amorphous Si3N4 surface with 4.3 NH2 nm⁻² and 4.3 NH nm⁻², reaction N-H* + Hf(MeCp)2Me(OMe) → N-Hf(MeCp)2(OMe)* + CH4 (Hf(MeCp)2Me(OMe) = methoxo(methyl)bis(methylcyclopentadienyl)hafnium) at a full inhibitor layer of acetylacetone (enol) (bound by Hacac + NH2* → C5H7O2* + NH3; 3.4 per nm²), A = 1.16 nm², P = 10 Pa / transition-state theory on ωB97M-V//r²SCAN+rVV10 (remark: not checked against measurements; from a constrained structure, not a true saddle; its edge-sharing tetrahedra may be unusually reactive; one patch of a glass that a learned potential made; the final products' energy is unknown; the slab has a lower form; with estimated vibrations) / common logarithm of the net per-site reaction rate in s⁻¹ at 150 °C, competition from other reactions ignored: -88.5 / common logarithm of the net per-site reaction rate in s⁻¹ at 250 °C, competition from other reactions ignored: -72.5 / common logarithm of the net per-site reaction rate in s⁻¹ at 350 °C, competition from other reactions ignored: -61.6
fluorosilicate glass (SiOF) with 7 atomic percent fluorine (model composition Si36F8O68), one HCl molecule, at one supercell's bottleneck, with a closest H–F contact of 1.75 Å and its centre 2.53 Å from the nearest atom of the empty host / rev-vdW-DF2 on r²SCAN+rVV10 geometries (remark: not checked against measurements; the glass is a bond-switching model) / activation energy for permeation, from the gas phase to the top of the easiest path through the glass: 0.43 eV / bottleneck energy of the easiest diffusion path through the glass, relative to the most stable site: 0.76 eV
gas-phase dissociative electron attachment e⁻ + MeSO3H → CH3SO2 + OH⁻, parent molecule: methanesulfonic acid / r²SCAN-D4//ωB97X-D3(BJ) (remark: not checked against measurements) / thermodynamic energy threshold E_thr at 0 K: 1.92 eV
w-AlN:Sc with Sc at 37.5% of cation sites, zero pressure, one Al30Sc18N48 SQS, single-domain state / DFT (LDA) / elastic constant C11: 304 GPa / elastic constant C12: 160 GPa / elastic constant C13: 145 GPa / elastic constant C33: 166 GPa / elastic constant C44: 102 GPa
MgO [Fm-3m], C on O's site, charge +3, spin 1/2, about Cs symmetry / PBEsol on HSE06 geometries (remark: this charge is never the stable one) / total carbon spin population: 0.57 electrons / total magnesium spin population: 0.12 electrons / total oxygen spin population: 0.31 electrons
OH-terminated α-cristobalite SiO2(101), 4.9 single SiOH/nm², reaction O-Mo(NtBu)2(NMe2)* + NH3 → O-Mo(NtBu)2(NH2)* + HNMe2 (co-reactant's ligand exchange; following O-H* + Mo(NtBu)2(NMe2)2 → O-Mo(NtBu)2(NMe2)* + HNMe2; the grafted Mo is bonded to one O of the surface), surface supercell of 1.63 nm² / transition-state theory on RPBE//r²SCAN+rVV10 (remark: r2SCAN+rVV10 missed its lab check on barriers; a higher saddle may lie on the way; a lower path may exist) / log10 k (s⁻¹) for barrier crossing from the adsorbed state, 300 °C: -1.4 / log10 k (s⁻¹) for barrier crossing from the adsorbed state, 400 °C: 0.6
a free-standing (0001) film of 10 cation layers cut from wurtzite (P63mc) AlN, bare / LDA on r²SCAN+rVV10 geometries (remark: not checked against measurements; unsure, as the film's gap is nearly or fully closed in r2SCAN+rVV10) / electron potential energy in vacuum outside the positive polar surface minus that outside the negative one: -2.38 eV
thermal ALD of RuSi on Ru/Si-terminated CsCl-type RuSi(110) from Ru(acac)3, then SiHCl3, then H2, doses: 10 Pa for 2 s then 100 Pa for 10 s then 100 Pa for 10 s, with 5 s purges, acac: acetylacetonate / a mean-field microkinetic model on r²SCAN+rVV10//rev-vdW-DF2 (worse than guessing on published processes) (remark: this model missed its lab check; the model has no sink for the precursor's carbon, so any that stays limits growth; some by-products' volatility is assumed; saturation is unsure, as dense layers rebuild the surface; no growth of RuSi, with solid SiO2 favoured; that may be false, as this functional puts deposition too far uphill; not yet steady) / net areal density of Ru atoms added per cycle at 100 °C: 0.00 atoms/nm² / net areal density of Si atoms added per cycle at 100 °C: 0.016 atoms/nm²
a-HfO2 with a surface OH coverage of 6.7 per nm², reaction O-[C3H9Si]* + Hf(NMe2)4 → O-Hf(NMe2)3* + [C3H9Si]NMe2 (Hf(NMe2)4 = tetrakis(dimethylamido)hafnium) at a full inhibitor layer of hexamethyldisilazane (bound by SiMe3(NHSiMe3) + H* → SiC3H9* + SiC3H11N; 2.5 per nm²), less one molecule per cell,, supercell area of 1.19 nm² / r²SCAN+rVV10 (remark: not checked against measurements; from a constrained structure, not a true saddle; one patch of a glass that a learned potential made; other bonds change too) / E_TS − E(separated reactants): -0.20 eV / E_TS − E_IS, with the adsorbed state as initial state (IS): 0.83 eV
H interstitial in amorphous In-Zn-O (In:Zn = 2:1), model 2 (168 atoms/cell) / DD-PBE0 (remark: a learned potential made the glass; not checked against measurements) / (+1/-1) transition level below the conduction band minimum (most stable site for each charge state, hydride only for charge -1): -1.01 eV / +1/-1 transition level depth below the conduction band edge, from the global-minimum site of each charge state: -0.60 eV
α-Al2O3 [R-3c, #167], substitutional N impurity at the O site, charge +3, atom: O with 1 N at 1.49 Å and 3 Al at 1.86 to 2.17 Å, 1.5 Å from the defect / DFT (r2SCAN) / ground-state q_Bader(O): -1.08 e / defect-induced change in the Bader charge on oxygen: 0.59 e
gaseous Sc(NH2)2, name: diamidoscandium / ωB97X-D3(BJ) / Hirshfeld charge on Sc: 0.49 e / Hirshfeld charge on each NH2 ligand: -0.25 e / Hirshfeld spin on Sc: 0.95 / Hirshfeld spin on each NH2 group: 0.02
one Li atom on free-standing monolayer 1H-MoS2 with a 21.8° tilt boundary of pentagons and heptagons, with Mo-Mo bonds / RPBE on r²SCAN+rVV10 geometries (remark: the same calculation in r2SCAN+rVV10 missed its lab check) / binding energy at the global-minimum site with respect to the free atom, positive if bound: 2.85 eV / transition-state energy for penetration relative to the free atom: -0.91 eV / energy of the most strongly bound site measured from the adatom state on the pristine sheet: -1.44 eV / energy change from an adatom on the pristine sheet to the transition state for crossing the sheet: 0.50 eV
wurtzite AlN with Fe on 16.7% of the cation sites, stress-free, one quasi-random Al40Fe8N48 cell, single domain / r²SCAN+rVV10 (remark: an electronic state is unsure) / clamped-ion piezoelectric constant e33: -0.61 C/m2 / e33^int: 2.00 C/m2 / clamped-ion component C33 of the elastic tensor: 451 GPa
the aqueous conversion of [GeCl(H2O)2]⁺ (trigonal pyramidal, singlet) to [GeCl(H2O)4]⁺ (square pyramidal, singlet), balanced by liquid water / ωB97M-V/SMD//B3LYP-D4 with no outer waters (remark: not checked against measurements) / standard-state Gibbs free energy change (25 °C): 21.4 kJ mol⁻¹
gas-phase protolysis Ir(EtCp)(cod) + HI → Ir(cod)I + EtCpH, EtCpH: 1-ethylcyclopentadiene, cod: 1,5-cyclooctadiene / PW6B95-D3(BJ)//ωB97X-D3(BJ) (remark: the same calculation in ωB97M-V missed its lab check on transition metals' reaction enthalpies) / enthalpy change from reactants to products at 298 K: 79.3 kJ mol⁻¹
non-crystalline In–Ga–Zn oxide with [In]:[Ga]:[Zn] = 5:1:6, O atom (neighbours Ga at 1.89 Å (which has 3 O), Zn at 1.99 Å (4 O), Zn at 2.02 Å (4 O), Zn at 2.11 Å (4 O); 3.04 Å from the defect) at an O vacancy (charge +1; the missing O was bonded to 1 In, 1 Ga and 1 Zn; nearest metals Ga at 1.8 Å, Zn at 2.1 Å, In at 2.4 Å, Zn at 3.3 Å and Zn at 3.8 Å) / LAK on r²SCAN geometries (remark: a learned potential made the glass; it may ionize in a larger cell; this form is never the stable one in HSE06) / site-projected s spin magnetisation (PAW sphere): 0.007 electrons / p-orbital spin population in the atom's PAW sphere: 0.060 electrons
bare TiN(100), reaction [C2H3O2]* + Mo(PhEt)2 → [C2H3O2]Mo(PhEt)* + PhEt (Mo(PhEt)2 = bis(ethylbenzene)molybdenum) at a full inhibitor layer of acetic acid (bound by AcOH → C2H3O2* + ½ H2; 5.6 per nm²), 1.78 nm² cell / rev-vdW-DF2//r²SCAN+rVV10 (remark: not checked against measurements) / ΔE_r for forming the adsorbed products from the non-interacting reactants: 1.80 eV / reaction energy from the separated reactants to the separated products: 2.20 eV
CO adsorbed on Ru(10-15) / rev-vdW-DF2 / d(C_ads–Ru_surf), shortest: 2.05 Å / d(O_ads–Ru_surf), shortest: 2.29 Å / length of the C–O bond in the adsorbed state: 1.31 Å
polar orthorhombic (Pca21) HfO2 with Gd on 6.25% of the cation sites and compensating vacancies on 1.56% of the O sites, stress-free, one quasi-random Hf30Gd2O63 cell, uniform polarization reversal through the tetragonal structure / DFT (LDA) (remark: the same calculation in r2SCAN+rVV10 missed its lab check; the tetragonal structure is distorted; real films switch at far lower fields) / intrinsic E_c from the steepest slope of the path (forward): 15.2 MV/cm / theoretical intrinsic coercivity from the steepest slope of the polarization-reversal path, backward: 11.4 MV/cm
thermally activated (plasma-free) ALD of NbSi2 on NbSi2(10-12) with Si termination, half-cycles in the order NbBr5, Si2H6, doses: 10 Pa for 2 s then 100 Pa for 10 s, with 5 s purges / a mean-field microkinetic model on RPBE//rev-vdW-DF2 (worse than guessing on published processes) (remark: this model missed its lab check; some by-products' volatility is assumed; saturation is unsure, as dense layers rebuild the surface; no growth of NbSi2; that may be false, as this functional puts deposition too far uphill; the cycles swing, perhaps falsely, and their mean is taken) / net areal density of Nb atoms added per cycle at 100 °C: -0.034 atoms/nm² / net areal density of Si atoms added per cycle at 100 °C: -0.19 atoms/nm²
gas-phase reaction Se(CF3)Cl → SeCl + CF3 / PBE0-D3(BJ) / bond dissociation enthalpy (BDE) at 298 K: 234.9 kJ mol⁻¹ / reaction entropy at a temperature of 298 K and a pressure of 1 bar: 161 J/(mol K)
the Σ39 (752)[-111] symmetric tilt grain boundary in fcc Rh / DFT-PBEsol (remark: the same calculation in r2SCAN missed its lab check) / grain boundary energy: 1.747 J m-2
non-crystalline In–Ga–Zn oxide with [In]:[Ga]:[Zn] = 1:4:1, O atom (neighbours Ga at 1.83 Å (which has 5 O), Ga at 1.86 Å (4 O), Zn at 2.06 Å (5 O)), no defects, quench #1 / HSE06 ΔSCF on r²SCAN geometries (remark: not checked against measurements; a learned potential made the glass) / XPS chemical shift ΔE_b of the O 1s level relative to its mean in the defect-free film: -0.28 eV
gas-phase reaction SeH(OH) → SeH + OH / CCSD(T)//PBE0-D3(BJ) (remark: not checked against measurements) / bond dissociation enthalpy (BDE) at 298 K: 253.1 kJ mol⁻¹
clean (110) surface of GaAs, neutral P atom on As's site, surface supercell of 1.35 nm² / rev-vdW-DF2//r²SCAN+rVV10 (remark: r2SCAN+rVV10 missed its lab check) / segregation energy from the sixth atomic layer to the top atomic layer, negative if favourable: 0.24 eV / 6th-to-2nd-layer segregation energy, negative when segregation is favoured: 0.01 eV / E_seg (layer 6 → layer 3), negative if favorable: 0.03 eV / segregation energy from the sixth to the fourth atomic layer, negative if favourable: 0.00 eV
SiBrCl3 bound to the Si-terminated (210) face of TiSi (unit cell with b < c < a) / detailed balance with unit sticking on optB88-vdW//rev-vdW-DF2 (remark: the same calculation in rev-vdW-DF2 missed its lab check on binding energies) / log₁₀ of the desorption rate coefficient in s⁻¹ at 200 °C: 9.1 / log₁₀ of the desorption rate coefficient in s⁻¹ at 300 °C: 10.3 / log₁₀ of the desorption rate coefficient in s⁻¹ at 400 °C: 11.1
pseudomorphic Ta overlayer on Ru(0001), 1 ML film / r²SCAN+rVV10 / Φ: 5.49 eV / nearest-neighbor distance from the first layer to substrate Ru: 2.82 Å / q_Bader per atom (first layer): 0.29 e / magnitude of the Hirshfeld spin population N↑ − N↓ per atom in the top layer: 0.00 μB / d-band center of the top layer relative to the Fermi level: 0.92 eV
ionization of [Cu(C4H4O6)(H2O)3] in water to its conjugate base [Cu(C4H3O6)(H2O)3]⁻ and H⁺, ligand, in any protonation state: L-tartrate / r²SCAN-D4/SMD//B3LYP-D4 with no outer waters and a literature proton hydration energy (remark: the same calculation in ωB97M-V/SMD missed its lab check; the method's mean absolute error on like measurements is 4.0 log units) / dissociation constant (pKa, 25 °C): 7.5
the gas-phase dissociative electron attachment e⁻ + TeCl(NEtMe) → TeCl + NEtMe⁻ / CCSD(T)//ωB97X-D3(BJ) (remark: not checked against measurements) / thermodynamic energy threshold E_thr at 0 K: 1.40 eV
free pair of neutral manganese and tantalum atoms, collision: head-on, energy: CM frame, electronic state: lowest found / scalar-relativistic PBE0 (remark: not checked against measurements) / r_min at 300 eV: 0.834 Å / r_min at 1000 eV: 0.631 Å / r_min at 3000 eV: 0.4563 Å
Cl on Bi's site in free-standing monolayer BiOCl / dielectric-dependent range-separated hybrid r²SCAN (remark: such values missed their lab check) / (+2/0) level relative to the valence band maximum: 1.23 eV / (+2/0) level's depth below the conduction band minimum: 3.70 eV / ε(+2/0) − E_vac: -7.57 eV